Zr3MoN4 [No. 187] was studied in PBE, where its bulk modulus equals 262 GPa. Ti2ZnSn [No. 47] was studied in PBE, where its volume equals 17.6 Å³ per atom. Within PET-OMAD-S (machine-learned potential), Ga4AlP5(11-20) surface [No. 160] (3.9 Å thick film) is found to have a surface energy of 0.75 J/m². InGaScAlO6 [R3] was studied in PBE, where its density equals 5.344 g/cm³, its mean distance to the nearest neighbour equals 1.984 Å, its lattice constant a equals 5.221 Å, its lattice constant c equals 13.92 Å, its mean distance from Al to its 6 nearest neighbours equals 1.961 Å and its mean distance from Sc to its 6 nearest neighbours equals 2.132 Å.